First-principles data

Er2Te4O11 in C2/c | HSE06 hybrid DFT (remark: 4f levels left out) | calculated Eg^dir: 4.80 eV
GaTaO4 in Cmmm, no spin | r2SCAN meta-GGA | calculated Eg^dir: 2.54 eV
Y₄O₄S₃ in #38 | HSE06 hybrid DFT | calculated Eg^dir: 3.09 eV | calculated fundamental gap including spin–orbit effects: 3.09 eV
magnesium cadmium zinc selenide (Mg₂CdZnSe₄) in #121 | HSE06 hybrid DFT | calculated Eg^dir: 2.65 eV | calculated fundamental gap including spin–orbit effects: 2.51 eV | crystal density: 4.31 g/cm^3 | formation energy with respect to competing phases: 9 meV/atom
Cr₄GeS₈ in #216 | HSE06 hybrid DFT | calculated Eg^dir: 0.86 eV
calcium tin oxide (CaSnO₃) in #62 | HSE06 hybrid DFT | calculated Eg^dir: 4.29 eV
calcium vanadium oxide (CaV₃O₈) in #12 | r²SCAN+U | calculated Eg^dir: 1.10 eV
potassium terbium chloride (K₂TbCl₅) in #62 | HSE06 hybrid DFT (remark: 4f levels left out) | calculated Eg^dir: 6.42 eV
anti-Ruddlesden–Popper Ca₄As₂O in #139 | HSE06 hybrid DFT | calculated Eg^dir: 2.19 eV
cesium platinum oxide (CsPt₄O₈) in #12 | HSE06 hybrid DFT | calculated Eg^dir: 2.04 eV | crystal density: 7.08 g/cm^3 | formation energy with respect to competing phases: -8 meV/atom
gallium vanadium oxide (GaVO₄) in #82 | HSE06 hybrid DFT | calculated Eg^dir: 5.51 eV | crystal density: 2.50 g/cm^3 | formation energy with respect to competing phases: -23 meV/atom
ZrOTe in #129 | HSE06 hybrid DFT | calculated Eg^dir: 1.46 eV
potassium platinum carbide (K₂PtC₂) in #164 | HSE06 hybrid DFT | calculated Eg^dir: 1.66 eV
monoclinic Y2O3 in C2/m | PBE0 | calculated Eg^dir: 6.59 eV | crystal density: 5.49 g/cm^3 | formation energy with respect to competing phases: 47 meV/atom [lab value: density 5.41 g/cm³ (monoclinic, theoretical (X-ray) density); Y2O3 (Ia-3): band gap 5.6 eV (approximate value)]
Tl2Cu2SnS4 in Ibam | r²SCANh | calculated Eg^dir: 1.53 eV | crystal density: 6.27 g/cm^3 | formation energy with respect to competing phases: 17 meV/atom
europium gadolinium sulfide (EuGd₂S₄) in #122 | HSE06 hybrid DFT | calculated Eg^dir: 1.63 eV